Computed values

Task: estimate the DD-PBE0 on HSE06 geometries result for Co on B's site in BN [F-43m] (charge 0, spin 1, about Cs symmetry, nucleus: B with 4 N at 1.53 to 1.58 Å, 2.6 Å from the atom with the most spin, mean of 2 alike) (remark: the sign means little, as η is near 1).
Answer: ¹¹B nuclear quadrupole coupling eQV_zz/h 0.22 MHz